{"formula": "clean (0001) face of hexagonal-phase La₂O₃", "case": "ligand transfer O* + SOCl2 → O-SOCl* + Cl*, which hands Cl to a top La atom (originally bonded to 6 O), 1.20 nm² cell", "xc": "r²SCAN+rVV10", "transition-state Bader charge of the reacting La atom [e]": 2.09, "transition-state Bader charge of the reacting O atom [e]": -1.24, "transition-state Bader charge of the reacting S atom [e]": 1.86, "transition-state Bader charge of the reacting Cl atom [e]": -0.45}